First-principles data

FeN in I-4m2, under +2.4% of biaxial strain in the (001) plane | DFT-PBEsol | lattice constant a: 3.032 Å | c-axis lattice parameter: 4.046 Å
TaWMoP3 in Amm2, #38, neutral V_P defect (next to 2 Mo and 4 Ta), 30-atom cell, from the pure elements | DFT (LDA) (remark: doubtful: it includes the strain energy of another functional's geometry) | E_form: 3.95 eV
MgSn5O6 in Pm, #6 | MACE-MPA-0+D3(BJ) (machine-learned potential) | average volume per atom: 18.0 A^3/atom
CuPt-ordered InGaSb2 in R3m, #160, Zn_Ga defect, 1 in 7 | DFT-PBEsol | ΔE_sub: 0.33 eV